First-principles data

1. tin arsenide (SnAs), (100) slab, about 8 Å thick: DFT (LDA) density of states within about 0.2 eV of the Fermi energy 0.595 states/eV per atom
2. hexagonal ScCr6Ge6 (space group P6/mmm, hexagonal), (10-11)-oriented surface, 7.6 Å film: DFT (LDA) (remark: doubtful: the cells may be in different spin or electronic states, so their differences needn't come from the stated change) density of states within about 0.2 eV of the Fermi energy 0.805 states/eV per atom
3. tetragonal ScNi2Zn (space group P4/mmm, tetragonal), (110)-oriented surface, 8.8 Å film: DFT (PBEsol) density of states within about 0.2 eV of the Fermi energy 0.471 states/eV per atom
4. tetragonal CaMgYZn (space group P4mm, tetragonal), (110)-oriented surface, 10.1 Å film: r2SCAN+SOC density of states within about 0.2 eV of the Fermi energy 0.742 states/eV per atom
5. tetragonal Zr4VN4 (space group I4/m, tetragonal), (110)-oriented surface, 9.8 Å film: DFT (PBEsol) density of states within about 0.2 eV of the Fermi energy 0.451 states/eV per atom
6. tetragonal Mg6AuZn (space group I4/mmm, tetragonal), (100)-oriented surface, 9.1 Å film: DFT (r2SCAN) density of states within about 0.2 eV of the Fermi energy 0.322 states/eV per atom
7. tetragonal SrMg2AuGa (space group I4mm, tetragonal), (100)-oriented surface, 6.6 Å film: optB88-vdW density of states within about 0.2 eV of the Fermi energy 0.616 states/eV per atom
8. monoclinic Sc2Cr2CSi2 (space group C2/m, monoclinic): DFT (PBEsol) density of states within about 0.2 eV of the Fermi energy 0.382 states/eV per atom
9. rhombohedral La2PtSe (space group R-3m, rhombohedral), (10-10)-oriented surface, 12.0 Å film: HSE03 density of states within about 0.2 eV of the Fermi energy 0.575 states/eV per atom
10. orthorhombic ScPdIn2 (space group Cmcm, orthorhombic), (001)-oriented surface, 14.5 Å film: DFT (r2SCAN) density of states within about 0.2 eV of the Fermi energy 0.439 states/eV per atom
11. Pt5Pd4 (space group Immm), (010) surface, 12.4 Å film: DFT (PBEsol) density of states within about 0.2 eV of the Fermi energy 2.064 states/eV per atom
12. Fe3SnGe (space group R-3m), (10-11) surface, 17.0 Å film: MS-B86bl density of states within about 0.2 eV of the Fermi energy 0.526 states/eV per atom, spin polarization around the Fermi energy 5.45 %, highest spin moment of any atom 2.389 μB
13. monoclinic Ge2SbTe4 (space group C2/m, monoclinic), (110)-oriented surface, 11.6 Å film: HSEsol density of states within about 0.2 eV of the Fermi energy 0.233 states/eV per atom
14. La3Pt3P2, (001) slab, about 8 Å thick (on the ordered crystal's own axes), with Au for the outermost Pt: rMS-RPBEl density of states within about 0.2 eV of the Fermi energy 0.538 states/eV per atom
15. W4Mo4Cr (space group Fmmm), (100) surface, 8.8 Å film: HSE12s (remark: doubtful) density of states within about 0.2 eV of the Fermi energy 0.690 states/eV per atom
16. tetragonal MnAu3 (space group I4/mmm, tetragonal), (100)-oriented surface, 8.0 Å film: hybrid DFT (HSE06) (remark: doubtful) density of states within about 0.2 eV of the Fermi energy 0.348 states/eV per atom